crystal	space group	functional	V/N [Å³ per atom]
PbGeP2	No. 122	r2SCAN-L	23.9